Simulation summary

Formula; System; Functional; Remark; Defect formation energy, q = +1 [eV]
Cl on O's site in amorphous In-Zn oxide (In:Zn = 2:1); at an O site originally bonded to Zn at 2.07 Å, Zn at 2.10 Å, In at 2.17 Å, In at 2.32 Å, Fermi level at the conduction band minimum, against ½Cl2 and ½O2; HISS; "a learned potential made the glass; not checked against measurements; one site in one model"; 0.64